Calculated properties

## Ru in P63/mmc, Ni-O pair (Ni on Ru's site and interstitial O), 96-site supercell, 3.11 Å apart, sharing 2 host neighbours, O beside 4 Ru
RPBE on rescaled r2SCAN geometries results
remark: not checked against measurements
pair binding energy (positive when binding is favorable): 0.073 eV

## Mo in Im-3m, no. 229, Cl_Mo–F_Mo pair (with F off-center), separated by 2.41 Å, their lattice sites by 2.73 Å, no host atom adjacent to both, 4 Mo around F, 108-site supercell
PBEsol on rescaled r2SCAN geometries results
remark: the same calculation in r2SCAN missed its lab check on indium's pairs in Cu and Ag; may include binding to the vacancy beside F; the interaction reaches far, so further shells and periodic images may matter
pair binding energy (positive when binding is favorable): 1.551 eV